DFT results

Formula & Space group & Method & Result \\
\hline
C$_{14}$H$_{14}$N$_4$O$_7$ & P2$_1$ & r2SCAN+rVV10 shifted to the HSE06 gap & refractive index n$_a$ at 589 nm 1.56; refractive index n$_c$ at 589 nm 1.96; refractive index for 589 nm light polarised parallel to the b-axis 2.22 \\
CoCs$_2$O$_4$Pd & C2/m & r2SCAN+U+rVV10 shifted to the HSE06 gap & refractive index n$_c$ at 589 nm 1.69; refractive index for 589 nm light polarised parallel to the b-axis 2.16; refractive index along a* (λ = 589 nm) 3.78 \\
Na2YScTe4 & P2/m & r2SCAN shifted to the HSE06 gap+SOC & index of refraction at 589 nm for light polarized perpendicular to the ab-plane 2.88; refractive index for 589 nm light polarised parallel to the b-axis 3.45; refractive index n$_a$ at 589 nm 3.55 \\
Cl$_4$Rb$_2$Ti & I4/mmm & r2SCAN+U+rVV10 shifted to the HSE06 gap & ordinary index n$_o$ at 589 nm (E ⊥ c) 1.71; refractive index n$_c$ at 589 nm 1.70 \\
CaO$_3$P & P2$_1$/c & r2SCAN shifted to the HSE06 gap & refractive index for 589 nm light polarised parallel to the b-axis 1.61; refractive index at 589 nm nearly normal to the ab plane 1.63; refractive index n at 10° from [100] (λ = 589 nm) 1.66 \\
Cl$_8$Cu$_2$KTe & P-1 & r2SCAN+rVV10 shifted to the HSE06 gap & index of refraction at 17° to the b-axis for a wavelength of 589 nm 1.90; n at 589 nm along the indicatrix axis 34° from the crystallographic c axis 2.03; refractive index n at 10° from [100] (λ = 589 nm) 2.18 \\
AsCl$_5$Sr$_4$ & C2/m & r2SCAN+rVV10 shifted to the HSE06 gap & refractive index n at 20° from [100] (λ = 589 nm) 1.98; n at 589 nm along the indicatrix axis 13° from the crystallographic c axis 2.00; refractive index for 589 nm light polarised parallel to the b-axis 2.03 \\
Ac$_2$InO$_6$Rb$_3$ & C2/m & r2SCAN shifted to the HSE06 gap & index of refraction at 589 nm for light polarized perpendicular to the ab-plane 1.85; refractive index n$_a$ at 589 nm 1.93; refractive index for 589 nm light polarised parallel to the b-axis 1.93 \\
BaBiO$_6$SbSr & R3 & r2SCAN shifted to the HSE06 gap & ordinary index n$_o$ at 589 nm (E ⊥ c) 2.22; refractive index n$_c$ at 589 nm 2.16 \\
B$_2$Er$_5$F$_9$O$_6$ & C2/c & r2SCAN shifted to the HSE06 gap & index of refraction at 589 nm approximately perpendicular to the bc-plane 1.66; n at 589 nm along the indicatrix axis 3° from the crystallographic c axis 1.69; refractive index for 589 nm light polarised parallel to the b-axis 1.69 \\
Cs$_2$HfO$_{12}$Te$_3$ & R-3m & r2SCAN shifted to the HSE06 gap & ordinary index n$_o$ at 589 nm (E ⊥ c) 1.88; refractive index n$_c$ at 589 nm 1.93 \\
C$_4$H$_9$Br$_2$NO$_2$ & P2$_1$2$_1$2$_1$ & r2SCAN+rVV10 shifted to the HSE06 gap & refractive index n$_a$ at 589 nm 1.67; refractive index for 589 nm light polarised parallel to the b-axis 1.64; refractive index n$_c$ at 589 nm 1.63 \\
BaP2TeS8 & R-3 & r2SCAN shifted to the HSE06 gap & ordinary index n$_o$ at 589 nm (E ⊥ c) 4.35; refractive index n$_c$ at 589 nm 4.73 \\
SrFe(SeO4)2 & P-1 & r2SCAN+U shifted to the HSE06 gap & refractive index at 589 nm nearly normal to the ab plane 1.83; index of refraction at 20° to the b-axis for a wavelength of 589 nm 1.88; refractive index n at 48° from [100] (λ = 589 nm) 1.89 \\
DyRb$_3$Se$_6$Y$_2$ & C2/m & r2SCAN+rVV10 shifted to the HSE06 gap & index of refraction at 589 nm for light polarized perpendicular to the ab-plane 2.30; refractive index for 589 nm light polarised parallel to the b-axis 2.43; refractive index n$_a$ at 589 nm 2.43 \\
AgO$_2$Sr & C2/m & r2SCAN shifted to the HSE06 gap & refractive index for 589 nm light polarised parallel to the b-axis 3.90; n at 589 nm along the indicatrix axis 9° from the crystallographic c axis 2.17; index of refraction at 589 nm approximately perpendicular to the bc-plane 2.88 \\
As$_2$BeCs$_2$K$_2$ & R-3m & r2SCAN+rVV10 shifted to the HSE06 gap & ordinary index n$_o$ at 589 nm (E ⊥ c) 2.42; refractive index n$_c$ at 589 nm 2.78 \\
La2GeI2 & P-3m1 & r2SCAN+rVV10 shifted to the HSE06 gap & ordinary index n$_o$ at 589 nm (E ⊥ c) 2.53; refractive index n$_c$ at 589 nm 3.02 \\
Br$_2$F$_2$Ta & Immm & r2SCAN+rVV10 shifted to the HSE06 gap & refractive index n$_a$ at 589 nm 2.47; refractive index for 589 nm light polarised parallel to the b-axis 1.83; refractive index n$_c$ at 589 nm 2.06 \\
Mg$_2$O$_{11}$P$_3$V & P2$_1$/c & r2SCAN+U shifted to the HSE06 gap & refractive index n at 3° from [100] (λ = 589 nm) 1.64; refractive index for 589 nm light polarised parallel to the b-axis 1.66; refractive index at 589 nm nearly normal to the ab plane 1.69 \\
C$_{26}$H$_{34}$O$_8$ & P1 & r2SCAN+rVV10 shifted to the HSE06 gap & index of refraction at 21° to the b-axis for a wavelength of 589 nm 1.59; refractive index n at 26° from [100] (λ = 589 nm) 1.65; n at 589 nm along the indicatrix axis 32° from the crystallographic c axis 1.67 \\
C12H6O4·2H2O & P-1 & r2SCAN+rVV10 shifted to the HSE06 gap & refractive index n at 23° from [100] (λ = 589 nm) 1.52; index of refraction at 34° to the b-axis for a wavelength of 589 nm 1.77; n at 589 nm along the indicatrix axis 50° from the crystallographic c axis 2.61 \\
B$_5$Be$_2$O$_{11}$Y & Pna2$_1$ & r2SCAN shifted to the HSE06 gap & refractive index n$_a$ at 589 nm 1.65; refractive index for 589 nm light polarised parallel to the b-axis 1.65; refractive index n$_c$ at 589 nm 1.64 \\
Cs2AgVCl6 & C2/m & r2SCAN+U+rVV10 shifted to the HSE06 gap & refractive index n for 589 nm light polarised nearly perpendicular to (010) 1.83; refractive index n at 10° from [100] (λ = 589 nm) 1.83; refractive index at 589 nm nearly normal to the ab plane 1.93 \\